First-principles data

a-InZnO (In:Zn = 1:2), In atom (neighbours O at 2.08, 2.10, 2.11 and 2.16 Å; H at 1.83 Å; nearest metal Zn at 2.85 Å; 1.83 Å from the defect) at interstitial H (charge -1; as H on metal; nearest metals In at 1.8 Å, Zn at 1.9 Å, Zn at 2.1 Å, In at 2.9 Å and In at 2.9 Å) by r²SCAN (remark: such values missed their lab check, which had only other elements; a learned potential made the glass; usually not the lowest form at this charge) => quadrupole coupling C_Q of ¹¹⁵In 234 MHz, field-gradient asymmetry η 0.29
ZrSiO4 in I41/amd, La on Zr's site, net spin 2 μB at charge +1 and 1 μB at charge 0 by HSE (remark: such energies were too low in their lab check) => vertical emission energy if radiative (electron capture at charge +1) 5.05 eV, vertical photoionization energy (hole release from charge +1) 1.41 eV
monoclinic ZrO2 in P21/c, Ge at the Zr position adjacent to a vacancy on the O sublattice, charge +1, spin 1/2, on the O site with 3 Zr at a mean 2.09 Å, about C1 symmetry, nucleus: Zr with 7 O at 2.06 to 2.28 Å, 3.72 Å from the atom with the most spin by HSE (remark: this charge is never the stable one; the isotropic part is numerically unsure by about 3 MHz; the isotropic part lacks core polarization) => principal ⁹¹Zr hyperfine value (smallest in size) -3.50 MHz, principal ⁹¹Zr hyperfine value (middle in size) -3.72 MHz, principal ⁹¹Zr hyperfine value (largest in size) -5.69 MHz
adsorbate-free Ta(110), Cl atom (bonded to 3 Ta of the surface) of reacted ClF3 (split into Cl (on Ta) and 3 × F (on Ta)), θ = 0.81 nm⁻² by r2SCAN+rVV10 (remark: other products may be lower) => shortest bond length Cl-Ta (to the surface) 2.57 Å, longest bond length Cl-Ta (to the surface) 2.59 Å, height above the adsorbate-free surface's top heavy atom 1.9 Å
theta-Al2O3, F at the O position adjacent to H at an interstitial site, charge +1, spin 1/2, on the O site with 3 Al at a mean 1.83 Å, about C1 symmetry, nucleus: O with 4 Al at 1.77 to 2.00 Å, 2.25 Å from the atom with the most spin by DD-PBE0 on HSE06 geometries (remark: this charge is never the stable one) => isotropic ¹⁷O hyperfine coupling a -28.8 MHz, axial ¹⁷O hyperfine coupling b (A∥ = a + 2b) -5.95 MHz, quadrupole coupling eQVzz/h of ¹⁷O -0.84 MHz, net spin on the atom (in its Voronoi cell) 0.033 electrons
fluorinated monoclinic HfO2(001) with 7.6 × 10¹⁴ bridging F atoms/cm², Cl atom (bonded to Zr, and to Hf of the surface; one of 2 alike) of intact adsorbed ZrCl4, θ = 0.95 nm⁻² by r2SCAN+rVV10 (remark: one of several forms of this termination; the surface is metastable, as it has a lower form) => bond length Cl-Zr 2.53 Å, bond length Cl-Hf (to the surface) 2.62 Å, height above the adsorbate-free surface's top heavy atom 1.4 Å
cubic BAs, Sc at the B position, atoms exchanged with reservoirs of the pure elements by HSE (remark: a hybrid suits this metal reservoir poorly; not checked against measurements) => formation energy with Fermi level in mid gap 2.65 eV, most stable charge with Fermi level in mid gap 0.00 e, formation energy with Fermi level at valence band top (charge +1) 2.47 eV, formation energy with Fermi level at valence band top (charge 0) 2.65 eV
amorphous In-Ga-Zn oxide (In:Ga:Zn = 3:1:1), O atom (bonded to 1 In, 1 Ga and 1 Zn; 2.37 Å from the defect) at an O vacancy (charge 0; the missing O was bonded to 1 In and 2 Ga; nearest metals In at 1.4 Å, Ga at 1.8 Å, Ga at 2.3 Å, In at 3.5 Å and In at 3.5 Å) by HSE06 on r2SCAN geometries (remark: such values missed their lab check; a learned potential made the glass; it may ionize in a larger cell; the sign means little, as η is near 1) => quadrupole coupling C_Q of ¹⁷O 3.26 MHz